Calculated properties

When Ti2TaVC4 in I4/mmm is calculated with r²SCAN, the atomic volume is 10.1 A^3/atom. When MoZnKF6 in Pmma, no. 51 is calculated with r²SCAN, the atomic volume is 15.0 A^3/atom. When CrCaAs in P4/nmm, no. 129 is calculated with r²SCAN, the atomic volume is 20.9 A^3/atom. We ran r²SCAN+rVV10 on Ni2MnP2 in I4/mmm, no. 139 and found that its atomic volume is 12.6 A^3/atom. We ran r²SCAN+rVV10 on boron fluoride oxide in P4_2/m, no. 84 and found that its atomic volume is 8.7 A^3/atom. We ran r²SCAN on YErCl6 in P-3, no. 147 and found that its atomic volume is 24.4 A^3/atom. When calcium dioxide in C2/c, no. 15 is calculated with r²SCAN+rVV10, the atomic volume is 12.2 A^3/atom. We ran GGA-PBE on CuSc2P2 in P6_3/mmc, no. 194 and found that its atomic volume is 16.8 A^3/atom.